Calculated properties

| Formula | Space group | System | lab value | Method | Result |
|---|---|---|---|---|---|
| ZnTiO3 | Pna21 | - | ZnTiO3 (R-3): band gap 3.06 eV | DFT-HSE06 | calculated smallest direct gap 4.488 eV |
| CdGeSe2 | R3m | sheet, 2 layers | - | DFT-r2SCAN | calculated band gap 0.0 eV |